DFT results

Within LAK on r2SCAN geometries, an O atom (bonded to 2 Ga and 1 Zn; 2.80 Å from the defect) at an O vacancy holding one H (charge -1; as H on metal; the missing O was bonded to 2 In and 2 Zn; nearest metals Zn at 1.7 Å, Zn at 1.9 Å, In at 2.7 Å, In at 2.7 Å and Ga at 3.2 Å) in a-InGaZnO₄ cooled at a rate of 270 × 10¹² K/s (remark: such values missed their lab check; a learned potential made the glass; metals trap two of the electrons, and in HSE06 such forms are almost never as stable as charge +1; includes a lasting rearrangement of the glass) is found to have a quadrupole coupling C_Q of ¹⁷O of 4.42 MHz.